Simulation summary

At the r2SCAN+rVV10 level, the reaction Si-O + HCl → Si-Cl + H-O of one molecule with one Si-O bond in amorphous carbon-doped silicon oxide (SiCOH) with a methyl/Si molar ratio of two thirds (represented by Si27C18O45H54) (at one 1.64 Å bond picked for a low product, with the attacked Si bonded to 3 O and 1 C, and the leaving O to 2 Si at an angle of 140° to the bond, at the transition state) (remark: the glass is a bond-switching model) shows a d(Si–O) between the attacked and leaving atoms of 2.02 angstrom, a Si–Cl_mol distance at the attacked Si of 2.33 angstrom, a distance between the Cl of the molecule and the transferred H of 2.03 angstrom and an O(leaving)–H(transferred) distance of 0.99 angstrom. According to r2SCAN+rVV10, the reaction Si-O + H2O → Si-OH + H-O of one molecule with one Si-O bond in amorphous Al2SiO5 (at one 1.66 Å bond picked as typical, with the attacked Si bonded to 4 O, and the leaving O to 1 Si and 2 Al at angles of 106° and 116° to the bond, in the product) (remark: a learned potential made the glass; other bonds change too; the attacked bond doesn't fully break) has a d(Si–O) between the attacked and leaving atoms of 1.72 angstrom, a Si–O_mol distance at the attacked Si of 1.83 angstrom, a distance between the O of the molecule and the transferred H of 2.36 angstrom and an O(leaving)–H(transferred) distance of 0.99 angstrom.